clean (110) facet of Ta, reaction BuSH → SBu* + H* (by S-H scission; BuSH = butanethiol), 1.23 nm² surface unit cell; r2SCAN+rVV10 (remark: not checked against measurements); annealed-surface reaction energy, separated reactants to adsorbed products -4.82 eV
nitrogen substituting for oxygen in amorphous InGaZnO4 with a low density of 4.75 g/cm³, on O site, pre-defect bond distances to Ga/In/In = 1.82/2.06/2.11 Å; r2SCAN (remark: a learned potential made the glass; not checked against measurements, and a related check on crystals missed; the RPA puts such levels lower in energy; one site in one model); trap depth E_c − E_t (+/-) 0.49 eV
gaseous GaBr, name: gallium monobromide; ωB97M-V without VV10//ωB97X-D3(BJ) (remark: not checked against measurements); rotationally averaged electronic polarisability in the static limit 8.48 Å³
clean Si(001)-2×1 with a single Sn atom at the nearest non-bonded equivalent surface site, reaction SiH3CH3(g) → SiH2CH3* + H* (dissociative adsorption) at the two atoms of one dimer (bare Si and bare Si), surface cell area 2.36 nm²; r2SCAN+rVV10 (remark: not checked against measurements); energy of adsorption before reaction, with negative values for bound states -0.66 eV; ΔE_rxn from the separated reactants to the product -2.28 eV